compound, system, theory, remark, result
2H-MoTe2 (P63/mmc) doped on the Te site to N/(N + Te) = 6.25% (1.6×10²¹ cm⁻³), "layered bulk, periodic dopants (q = 0), undoped r2SCAN+rVV10 cell, w/o SOC", r2SCAN on r2SCAN+rVV10 geometries, not checked against measurements, theoretical mean energy of the lowest dopant-induced gap band relative to the valence-band maximum 0.58 eV; theoretical E_min(IB) − E_VBM for the lowest in-gap impurity band 0.26 eV; theoretical top of the lowest impurity-state band in the gap above the valence band maximum 1.17 eV; occupation of the lowest dopant-induced band in the gap 50 %; nitrogen share of the lowest impurity-derived band in the band gap 3 %; weight on N neighbor sites of the lowest-lying impurity band in the gap 64 %
GaN (space group P63mc) doped with 2.7×10²¹ cm⁻³ Sb (6.25% of the N sublattice), "neutral dopants arranged periodically, fixed undoped r2SCAN cell, without spin-orbit interaction", LAK on r2SCAN geometries, not checked against measurements; the valence band edge is ill-defined, theoretical mean energy of the lowest dopant-induced gap band relative to the valence-band maximum 0.15 eV; theoretical E_min(IB) − E_VBM for the lowest in-gap impurity band -0.52 eV; theoretical top of the lowest impurity-state band in the gap above the valence band maximum 0.58 eV; occupation of the lowest dopant-induced band in the gap 100 %; antimony share of the lowest impurity-derived band in the band gap 36 %; weight on Sb neighbor sites of the lowest-lying impurity band in the gap 24 %